Computed values

According to r2SCAN meta-GGA, Cu3P (space group P-3m1) has a mean Bader charge (Cu) of 0.24 e and a mean Bader charge (P) of -0.72 e.
At the r2SCAN+rVV10 level, C5H10N2O (space group Cc) shows a mean Bader charge (C) of 0.38 e, a mean Bader charge (H) of 0.21 e, a mean Bader charge (O) of -1.30 e and a mean Bader charge (N) of -1.34 e.
At the r2SCAN meta-GGA level, BiPd2Mg8 (space group C2/m, #12) shows a mean Bader charge (Mg) of 1.38 e, a mean Bader charge (Pd) of -4.27 e and a mean Bader charge (Bi) of -2.47 e.
According to r2SCAN+rVV10, Ta2InTe4 (space group Imm2, #44) has a mean Bader charge (In) of 0.54 e, a mean Bader charge (Ta) of 1.24 e and a mean Bader charge (Te) of -0.76 e.